Within AM05, Ru3Rh (P63/mmc) is found to have a density of states within about 0.2 eV of the Fermi level of 0.878 states/eV per atom.